{"compound": "C3 N1 Nb4 Ru4", "space_group": "I4mm", "method": "r2SCAN+SOC", "remark": "doubtful: the cell and its end members may not have kept one structure", "energy of mixing from NbRuN and NbRuC in the P4/nmm structure [meV/atom]": -1.892}
{"compound": "Ni1 Y1 Zn3", "space_group": "P21/m", "system": "(010) slab, 8.0 Å film", "method": "r2SCAN", "work function [eV]": 3.73}
{"compound": "Sn1 Te8 Ti4", "space_group": "F-43m", "system": "(001) slab, 5.6 Å film", "method": "HSEsol", "net magnetic moment [μB per atom]": 0.15}
{"compound": "Ge7 Si6 Sn1", "space_group": "Cm", "system": "carbon substituting for germanium (site 7 of 7), 1 in 21", "method": "MS-PBEl", "remark": "doubtful: it includes the strain energy of another functional's geometry", "substitution energy [eV]": 1.46}